Calculated properties

According to ωB97M-V//r²SCAN+rVV10, the reaction F* + MoO2Cl2 → MoO2FCl2* (bound by one of its O in the place of that F) on fluorine-functionalized amorphous HfO<sub>2</sub> at a coverage of 6.7 F/nm² (1.19 nm² surface unit cell) (remark: not checked against measurements; one patch of a glass that a learned potential made; the slab has a lower form) has a reaction energy before product desorption, relative to the separated reactants of -0.91 eV.